Computed values

Pb4Se5Sn in No. 139, (001) plane strained biaxially by -1% by GFN1-xTB (tight binding) -> total energy per atom referenced to zero strain 4.993 meV/atom, ⟨σ_∥⟩ (tension positive) -3.144 GPa